Task: estimate the r2SCAN result for a neutral vacant Se site in ordered PtSSe0.5Te0.5 (space group P2/m) (24 atoms/cell).
Answer: mean density of states in a window of roughly ±0.4 eV centred on EF 0.320 states/eV per atom

Q: What does SOGGA11 give for an In-on-Ge substitution (site 1 of 2) in Mn3Fe3Ge2 (space group P-6m2) (substituted fraction x = 1/6)?
A: The mean density of states in a window of roughly ±0.4 eV centred on EF is 1.202 states/eV per atom, the spin polarization around the Fermi energy is -0.56 %, the total magnetic moment per cell is 37.52 μB and the maximum local spin moment is 2.236 μB.

Task: estimate the HSE06 result for a Bi-on-Ca substitution in CaV2O5 (space group P21/m) (substituted fraction x = 1/4) (remark: doubtful).
Answer: total magnetic moment per cell 0.000 μB and maximum local spin moment 1.242 μB

Q: What does LDA give for the (110) AlN surface (space group P42/mnm) (t_film = 13.1 Å) (remark: doubtful: it includes the strain energy of another functional's geometry)?
A: The surface formation energy is 2.6 J m-2.

Q: What does vdW-DF2 give for a thin (100)-oriented layer of TlInSe (around 11 Å in thickness, indices relative to the ordered structure's axes, outermost Tl exchanged for Cs)?
A: The E_vac − E_CBM is 1.5 eV.

Task: estimate the rev-vdW-DF2 result for a neutral vacant W site (site 2 of 2) in VW4Si10 (space group Fmmm) (45-atom cell, chemical potentials of the pure elements) (remark: doubtful: it includes the strain energy of another functional's geometry).
Answer: energy of formation 3.3 eV

Q: What does HSE06 give for a Ti-on-Nb substitution (next to 2 As and 4 P) in ordered Ta0.5Nb0.5As0.5P0.5 (space group P1) (substituted fraction x = 1/12)?
A: The calculated occupied-unoccupied gap is 0.000 eV.

Q: What does r²SCAN+D3(BJ) give for a neutral Cs vacancy in Cs2RhF4Cl2 (space group I4/mmm) (36-atom cell, from the pure elements)?
A: The energy of formation is 5.8 eV.

Q: What does r2SCAN give for Y2CrCo2Al (space group C2/m)?
A: The total magnetic moment per atom is 0.7 μ_B/atom.

Q: What does PBEsol give for a neutral Ca vacancy (7-fold site) in Ca5Al4 (space group C2/m) (36-atom cell)?
A: The mean density of states in a window of roughly ±0.4 eV centred on EF is 0.778 states/eV per atom.

Task: estimate the BEEF-vdW result for Mn2Fe7Co (space group P1).
Answer: mean density of states in a window of roughly ±0.4 eV centred on EF 1.035 states/eV per atom, spin polarization around the Fermi energy 29.28 % and maximum local spin moment 2.352 μB

Q: What does r2SCAN give for the (10-10) Cs2LiCrBr6 surface (space group P-3m1) (t_film = 19.3 Å)?
A: The calculated E_gap is 2.2 eV.

Task: estimate the r2SCAN result for MgZn2S3 (space group Imm2).
Answer: heat of formation -1.2 eV/atom

Q: What does HSE03 give for the (100) ordered Mg0.4Cd0.6Te surface (space group C2) (t_film = 10.2 Å)?
A: The ionisation energy is 5.6 eV.

Q: What does PBEsol give for a Sn-on-P substitution in BaFe2P2O8 (space group R-3) (12.5% Sn doping)?
A: The calculated occupied-unoccupied gap is 0.000 eV.

Task: estimate the PBEsol result for ScRh2Si2 (space group I4/mmm).
Answer: mean density of states in a window of roughly ±0.4 eV centred on EF 0.431 states/eV per atom

Q: What does r2SCAN give for the (010) Pd6Ag5Bi surface (space group Cmmm) (t_film = 6.2 Å)?
A: The mean nearest-neighbour (NN) spacing is 2.759 Å, the film thickness (nucleus to nucleus) is 4.776 Å and the closest atom–atom distance is 2.705 Å.

Q: What does HSE06 give for La8Rh3Co (space group R-3m)?
A: The mean density of states in a window of roughly ±0.4 eV centred on EF is 0.797 states/eV per atom.

Q: What does LDA give for the (010) surface of Ni2GeSi (space group Pmc21) (16.9 Å film)?
A: The mean density of states in a window of roughly ±0.2 eV centred on EF is 0.426 states/eV per atom.

Q: What does PBEsol give for Ti2Cu3Al (space group P63/mmc)?
A: The transverse elastic wave velocity in the polycrystal is 3.356 km s⁻¹ and the θD from the mean sound velocity is 466.1 K.

Task: estimate the HSE06 result for a neutral vacant O site (site 1 of 2) in ZnCr2SnO6 (space group R3) (40 atoms/cell).
Answer: calculated widest gap in the density of states around EF 2.234 eV, calculated occupied-unoccupied gap 2.234 eV, total magnetic moment per cell 24 μB and maximum local spin moment 2.648 μB

Q: What does r2SCAN give for an In-on-Ag substitution in Ca5Ag2Cd (space group Fmmm) (substituted fraction x = 1/8)?
A: The mean density of states in a window of roughly ±0.4 eV centred on EF is 0.685 states/eV per atom.

Q: What does PBEsol+DMFT give for PdPt3Te3Se5 (space group R3)?
A: The highest long-lived on-site d-electron moment in the paramagnetic (PM) phase is 0.038 μB and the largest unscreened (instantaneous) d-shell local moment is 0.770 μB.

Q: What does HSE06 give for the (10-10) surface of Zr3Ti3Ge2Si (space group P-62m) (12.1 Å film)?
A: The mean density of states in a window of roughly ±0.2 eV centred on EF is 0.526 states/eV per atom.